[BLYP] ordered In0.75Ga0.25As0.25P0.75 in R3m, No. 160: cell volume per atom = 27.4 Å³/atom
[r²SCAN] AlGa in Cm: cell volume per atom = 22.1 Å³/atom
[GGA-PBEsol] Hf2AlGe2 in C2/m: density of states within about 0.4 eV of the Fermi energy = 0.388 states/eV per atom, highest Γ-point phonon frequency of the simulation cell = 378.7 1/cm
[SevenNet-0 (machine-learned potential)] ordered Zn2Sn0.5Si0.5O4 in I-4, No. 82 (remark: doubtful: the cell and its end members may not have kept one structure): E_mix (ref. Zn2SiO4 and Zn2SnO4, both I-42d) = 29.82 meV/atom